Computed values

crystal  symmetry  method  magnetic moment [μB per atom]
MgMn2P2  P-4m2  r²SCAN+rVV10  0.00